Simulation summary

MN15 run on rhombohedral ordered Mg0.4Cd0.6S (R3m), (0001)-plane biaxial strain: +0.75% finished: calculated E_gap = 4.0 eV